Computed values

compound	space group	method	result
ZnIn8Sn2	No. 12	r²SCAN	electrons per atom (filled shells, Sn 5s) 1.5; band centre from the Fermi level (filled shells, Sn 5s) -6.58 eV; electrons per atom (filled shells, Sn 5p) 2.4; band centre from the Fermi level (filled shells, Sn 5p) -3.06 eV
RaBiO(BO3)	No. 62	r²SCAN	electrons per atom (filled shells, O 2p) 5.0; band centre from the valence band top (filled shells, O 2p) -2.09 eV